{"compound": "1T''-niobium(IV) telluride", "system": "(010) face, 5.4 Å thick film", "method": "GGA-PBE", "work function [eV]": 5.1}